Calculated properties

Calculations on Au substituting for Sn in Ti5Sn3 (space group P63/mcm) (1 in 12) with MS1 yield a DOS near EF (about ±0.4 eV) of 0.821 states/eV per atom.
With r2SCAN+SOC, we obtain for the (110) surface of HgSb2 (space group I41/amd) (4.1 Å film) an EA of 3.57 eV.
With HSE06, we obtain for a neutral Ni vacancy in MoNiB2 (space group P21/m) (32-atom cell, from the pure elements) (remark: doubtful: it includes the strain energy of another functional's geometry) a defect formation energy of 1.72 eV.
Calculations on Al₄ZrSiO₁₀ (space group Amm2, #38) with PBEsol yield a mean clamped-ion dielectric constant of 3.454 and an orientationally averaged refractive index in the long-wavelength limit of 1.859.
Calculations on a (110) film of Au₃Sn₂Sb (roughly 13 angstroms thick, using the ordered phase's crystallographic axes, outermost tin atoms replaced by indium) with r2SCAN yield an E_vac − EF of 4.29 eV.
With PBEsol, we obtain for a (110) film of ZrNi₂Ga (~8 Å thick) a DOS near EF (about ±0.2 eV) of 0.611 states/eV per atom.
With r2SCAN, we obtain for CeRuSn (space group C2/m, #12) a DOS near EF (about ±0.2 eV) of 0.910 states/eV per atom.
With LDA, we obtain for Sr₂Mg₂GaSn (space group Pmc2₁, #26) a V/N of 26.8 Å³/atom.
With r2SCAN, we obtain for the (100) surface plane of IrRhCo₂ (space group I-4m2, #119) (3.6 Å thin film) a DOS near EF (about ±0.2 eV) of 0.930 states/eV per atom, a spin polarisation in the vicinity of the Fermi level of -31.91 % and a maximum spin magnetic moment on a single atom of 2.203 μ_B.
Calculations on a Mn_{Zn} center (site 3 of 4) in MgZn₂O₃ (space group Amm2, #38) (site fraction 1/8) with optB88-vdW yield a total magnetic moment per cell of 4.938 μ_B and a maximum spin magnetic moment on a single atom of 4.355 μ_B.
With r2SCAN+rVV10, we obtain for a neutral Oᵢ center in double perovskite LiLa₂RuO₆ (pure-element reservoirs, 40-atom supercell) (remark: not the ground state) a defect formation energy of 1.74 eV.
With r2SCAN, we obtain for the (11-20) surface plane of BaZnGe (space group P6₃/mmc, #194) (6.6 Å thin film) a DOS near EF (about ±0.2 eV) of 0.508 states/eV per atom.
Calculations on the (100) surface plane of Ti₅In₂Bi (space group I4/mmm, #139) (4.2 Å thin film) with HSE06 (remark: doubtful: it includes the strain energy of another functional's geometry) yield a surface formation energy of 1.39 J m-2.
Calculations on a neutral Bi_{As} center in Sc₄PAsBi₂ (space group P2/m, #10) (32 atoms/cell) with LDA yield a DOS near EF (about ±0.4 eV) of 0.329 states/eV per atom.
Calculations on a Sb_{Se} center (site 1 of 2) in VSe₂ (space group P6₃/mmc, #194) (x_Sb = 12.5%) with rVV10 yield a DOS near EF (about ±0.4 eV) of 0.593 states/eV per atom, a spin polarisation in the vicinity of the Fermi level of -5.19 %, a total magnetic moment per cell of 2.956 μ_B and a maximum spin magnetic moment on a single atom of 0.908 μ_B.
Calculations on a neutral V_{Pd} center in MgPdGa (space group P-6m2, #187) (36 atoms/cell) with r2SCAN yield an average outward displacement of the defect's nearest neighbors of -0.055 angstrom and a maximum displacement of a host atom from its unrelaxed position of 0.055 angstrom.
With rVV10, we obtain for a sheet of C3NH5Br (space group P-1) (2 layers) (remark: doubtful) an electron effective mass of 2.75 m_e.
With HSE06, we obtain for Ca₂HfO₄ (space group Pbam, #55) a theoretical band gap Eg of 5.48 eV.
With SCAN+rVV10, we obtain for a sheet of HgPtCl₆ (space group C2/m, #12) (thickness 1 layer) an EA of 5.42 eV.
With r2SCAN, we obtain for a neutral V_{Se} center (next to 3 In) in a sheet of InSe₂ (24 atoms/cell) a total magnetic moment per cell of 2 μ_B and a maximum spin magnetic moment on a single atom of 0.326 μ_B.
With r2SCAN, we obtain for the (001) surface plane of Sc₂InN₃ (space group Cmcm, #63) (6.8 Å thin film) a surface formation energy of 1.19 J m-2.
Calculations on the (110) surface plane of LaRhGe (space group I4₁md, #109) (6.1 Å thin film) with PBEsol yield a DOS near EF (about ±0.2 eV) of 0.779 states/eV per atom.
With HSE06, we obtain for a neutral Co_{Pd} center in Sc₄Rh₂CoPd (space group R-3m, #166) (32 atoms/cell) a spin polarisation in the vicinity of the Fermi level of 33.61 % and a maximum spin magnetic moment on a single atom of 1.723 μ_B.
Calculations on a sheet of CrGaSe₃ (space group Cmc2₁, #36) (thickness 1 layer) with PBEsol+DMFT yield a largest long-lived d-shell local moment in the paramagnetic state of 3.243 μ_B and a max. d-shell μ_inst of 3.442 μ_B.